Computed values

wurtzite AlN, Bi incorporated on the Al sublattice, neutral, 1e20 defects/cm³; HSE06 (partly with r2SCAN force constants) + T-matrix and Boltzmann transport (remark: the same calculation in r2SCAN missed its lab check); ⟨τph-def⁻¹⟩ at 2 THz (IFC perturbation only): 2.2 ns⁻¹; ⟨τph-def⁻¹⟩ at 3 THz (IFC perturbation only): 21 ns⁻¹; ⟨τph-def⁻¹⟩ at 4 THz (IFC perturbation only): 200 ns⁻¹; ⟨τph-def⁻¹⟩ at 6 THz (IFC perturbation only): 160 ns⁻¹; ⟨τph-def⁻¹⟩ at 8 THz (IFC perturbation only): 110 ns⁻¹; ⟨τph-def⁻¹⟩ at 12 THz (IFC perturbation only): 53 ns⁻¹